Compound & Case & Theory & Remark & Result \\
\hline
Sc-substituted InGaZnO4 (R3m, 11.1% of the Zn sublattice, 1.4×10²¹ cm⁻³) & crystal with Ga and Zn in separate layers, periodic array of neutral dopants, at the undoped r2SCAN lattice, no spin-orbit coupling & HSE06 on r²SCAN geometries & this method missed its lab check & Fermi level above the valence band edge 4.366 eV; rise of the absorption edge 1.383 eV; optical effective mass of the electrons 0.449 m_e; unscreened plasma energy 2.05 eV \\
GaSb (F-43m) with Sn on 3.12% of the Ga sites (5.5×10²⁰ cm⁻³) & periodic array of neutral dopants, at the undoped r2SCAN+rVV10 lattice, no spin-orbit coupling & r2SCAN meta-GGA & the same calculation in HSE06 missed its lab check; the sampled k-points may miss some valleys & Fermi level above the valence band edge 1.014 eV; rise of the absorption edge 0.556 eV; optical effective mass of the electrons 0.173 m_e; unscreened plasma energy 2.09 eV \\
α-Ga2O3 (R-3c) with Cl at 4.17% of the O positions and a dopant density of 2.6 × 10²¹ /cm³ & periodic array of neutral dopants, at the undoped r2SCAN lattice, no spin-orbit coupling & r2SCAN meta-GGA & the same calculation in HSE06 missed its lab check & Fermi level above the valence band edge 5.326 eV; optical effective mass of the electrons 0.556 m_e; unscreened plasma energy 2.54 eV \\
BAs:Ge (F-43m, [Ge] = 1.1×10²¹ cm⁻³, 3.12% of the B sublattice) & periodic array of neutral dopants, at the undoped r2SCAN lattice, no spin-orbit coupling & LAK on r²SCAN geometries & the same calculation in HSE06 missed its lab check & Fermi level above the valence band edge 1.898 eV; optical effective mass of the electrons 0.389 m_e; unscreened plasma energy 2.01 eV \\
Cl-doped GaN (P63mc, 2.78% of N sites substituted, 1.2×10²¹ cm⁻³) & periodic array of neutral dopants, at the undoped r2SCAN lattice, no spin-orbit coupling & TASK on r²SCAN geometries & the same calculation in HSE06 missed its lab check; the Fermi level is uncertain & Fermi level above the valence band edge 4.633 eV; rise of the absorption edge 1.953 eV \\
antimony-doped c-SrTiO3 (Pm-3m) (Sb on 12.5% of Ti sites, 2.1×10²¹ Sb atoms per cm³) & periodic array of neutral dopants, at the undoped r2SCAN lattice, no spin-orbit coupling & HSE06 on r²SCAN geometries & this method missed its lab check; forms that distort the whole host were lower; the Fermi level is uncertain & Fermi level above the valence band edge 3.982 eV \\
rutile GeO2 (P42/mnm) containing 1.5×10²¹ cm⁻³ substitutional Cl on O sites (2.08% site fraction) & periodic array of neutral dopants, at the undoped r2SCAN lattice, no spin-orbit coupling & TASK on r²SCAN geometries & the same calculation in HSE06 missed its lab check & Fermi level above the valence band edge 4.528 eV; rise of the absorption edge 1.385 eV; optical effective mass of the electrons 0.503 m_e; unscreened plasma energy 2.02 eV \\
rutile GeO2 (P42/mnm) containing 2.2×10²¹ cm⁻³ substitutional F on O sites (3.12% site fraction) & periodic array of neutral dopants, at the undoped r2SCAN lattice, no spin-orbit coupling & HSE06 on r²SCAN geometries & this method missed its lab check & Fermi level above the valence band edge 5.072 eV; rise of the absorption edge 1.654 eV; optical effective mass of the electrons 0.514 m_e; unscreened plasma energy 2.45 eV \\